Computed values

Task: estimate the LAK result for Ba3Al2Ge2 (Immm) (crystal structure from r²SCAN, cell edges a, b, c in order of increasing length).
Answer: ballistic conductance per area (across the (001) plane) 0.0454 ×10¹⁵ S/m², ballistic conductance per area (across the (100) plane) 0.226 ×10¹⁵ S/m², ballistic conductance per area (across the (010) plane) 0.155 ×10¹⁵ S/m², ballistic conductance per area (across the (110) plane) 0.212 ×10¹⁵ S/m², ballistic conductance per area (across the (101) plane) 0.221 ×10¹⁵ S/m² and ballistic conductance per area (across the (011) plane) 0.151 ×10¹⁵ S/m²

Q: What does r²SCAN-D4//ωB97X-D3(BJ) give for ReOCl3⁺ formation from gas-phase ReO2Cl3 (e⁻ + ReO2Cl3 → ReOCl3⁺ + O + 2e⁻) (remark: not checked against measurements)?
A: The thermochemical threshold energy at 0 K is 13.53 eV.

Q: What does r²SCAN + Boltzmann transport with a constant mean free path give for Ni3CdN (Pm-3m) (cell and coordinates from the r²SCAN meta-GGA) (remark: not checked against measurements)?
A: The transverse orbital magnetoresistance Δρ/ρ (averaged over three axes, with field times mean free path at 100 T nm) is 1.0 %, the transverse orbital magnetoresistance Δρ/ρ (averaged over three axes, with field times mean free path at 1000 T nm) is 28 %, the longitudinal orbital magnetoresistance Δρ/ρ (averaged over three axes, with field times mean free path at 100 T nm) is 0.40 % and the longitudinal orbital magnetoresistance Δρ/ρ (averaged over three axes, with field times mean free path at 1000 T nm) is 6.7 %.

Q: What does B3LYP-D4/C-PCM give for Zn-O bond cleavage in Zn(OH)(H2O)2-OGa(OH)2(H2O) (a cluster model for In, Ga, Zn or Sn oxides such as IGZO or ITO) by aqueous HCl (3 additional explicit water molecules, 1 M preassociated etchant, incoming ligand binds to the metal first) (remark: this method missed its lab check; the metal has fewer neighbors than in many solids, so may react far more easily than its film; the metal may hold too few waters; ωB97M-V's barriers on metals are below measured ones; forms with a further bridge, which can be much lower, were left out)?
A: The Gibbs energy rise at 25 °C (between the two points that set ωB97M-V's barrier) is 33.5 kJ/mol.

Q: What does r²SCAN+rVV10 give for a surface Ti atom (bonded to 5 O, and to O of the adsorbate; 0.8 Å below the adsorbate-free surface's top heavy atom) beside reacted MoOCl4 (split into Cl3MoO (on O and Ti) and Cl (on Ti)) on TiO2(101) (anatase, clean surface) (surface coverage 0.86 nm⁻²) (remark: other products may be lower)?
A: The shortest bond length Ti-O is 1.82 Å, the longest bond length Ti-O is 2.06 Å and the bond length Ti-O (to the adsorbate) is 2.36 Å.

Q: What does harmonic transition-state theory on optB88-vdW//rev-vdW-DF2 give for the reaction Mo(cyclo[CCHCHCHCH])(Cp)* → Mo(Cp)* + cyclo[CCHCHCHCH]* on Si-terminated tetragonal MoSi2(112) (remark: the same calculation in rev-vdW-DF2 missed its lab check on barriers)?
A: The log10 of the forward rate constant in s⁻¹ (200 °C) is 9.2, the log10 of the forward rate constant in s⁻¹ (300 °C) is 10.1, the log10 of the forward rate constant in s⁻¹ (400 °C) is 10.6 and the log10 of the backward rate constant in s⁻¹ (300 °C, per site at unit coverages) is 1.2.

Q: What does HSE06 on r²SCAN+rVV10 geometries give for Lu-doped wurtzite GaN with Lu on 8.33% of cation sites ((0001)-oriented film at 0% epitaxial strain, biaxial, one Ga44Lu4N48 special quasirandom structure, uniform switching through the hexagonal layered (h-BN-type) phase)?
A: The theoretical band gap (at the transition state) is 3.11 eV.

Task: estimate the RPBE//r²SCAN+rVV10 result for a rearranged form of amorphous InGaZnO4 with OH, after adsorbing 1.7 HCl per nm² (1.16 nm² cell) (remark: a rebuilt layer, which a real surface needn't reach; one patch of a glass that a learned potential made).
Answer: shift of the vacuum level from the unmodified surface (against the potential deep in the slab) 0.42 eV